Simulation summary

Task: estimate the vdW-DF2 result for the (010) surface of Cd2ZnTe3 (space group Cc) (13.5 Å film).
Answer: E_vac − E_CBM 4.44 eV

Q: What does MACE-MPA-0 (machine-learned potential) give for intermetallic Ca3La4(101) surface (space group I4/mmm) (11.1 Å film)?
A: The surface energy is 0.65 J m-2.

Q: What does hybrid DFT (HSE06) give for a neutral C interstitial in Au6Cu (space group P4/mmm) (28-atom cell, Cu-rich) (remark: doubtful: it includes the strain energy of another functional's geometry)?
A: The defect formation energy is 4.13 eV.

Q: What does v2-sregTM give for intermetallic La2InGa(110) surface (space group Fm-3m) (16.2 Å film)?
A: The calculated band-gap energy is 0.00 eV.

Task: estimate the DFT-PBEsol result for TiSiC2(100) surface (space group P-4m2) (11.1 Å film).
Answer: surface energy 2.09 J m-2

Task: estimate the MS0 result for an Au_Ru center (site 5 of 5) in intermetallic RuIr (space group Cm) (1 in 15) (remark: doubtful: it includes the strain energy of another functional's geometry).
Answer: energy of substitution 1.54 eV

Q: What does hybrid DFT (HSE06) give for intermetallic Zr4CoAg(110) surface (space group P4/mmm) (6.8 Å film) (remark: doubtful: the cells may be in different spin or electronic states, so their differences needn't come from the stated change)?
A: The spin polarization near E_F is -5.54 %.

Q: What does DFT-PBEsol give for a Si_Ga center (site 3 of 7) in Ga7P4As2Sb (space group R3m) (1 in 21) (remark: doubtful: it relaxed to a cell whose proportions differ from the given one's by over 8%)?
A: The energy of substitution is 1.35 eV.

Task: estimate the r²SCAN+SOC result for intermetallic YbPb (space group P4/mmm).
Answer: calculated band-gap energy 0.00 eV

Q: What does hybrid DFT (HSE06) give for intermetallic RhPt8Al2(100) surface (space group C2/m) (13.3 Å film)?
A: The work function φ is 4.91 eV.

Q: What does PET-OMat-S (machine-learned potential) give for SrCu2SiS4(100) surface (space group I-42m) (6.1 Å film)?
A: The surface energy is 0.31 J m-2.

Task: estimate the r²SCAN+D3(BJ) result for a F_O center (site 8 of 8) in hafnium niobium titanium oxide HfNbTi2O8 (space group Pmm2) (1 in 16).
Answer: energy of substitution 0.08 eV